Computed values

When Cl at the Σ11 (332)[1-10] symmetric tilt grain boundary in fcc Cu (0.83 solute atoms per nm²) is calculated with DFT (r2SCAN) (remark: this method missed its lab check), the energy change on moving the solute from its most stable bulk Cu site to the most stable segregation site (negative if bound) is -0.96 eV.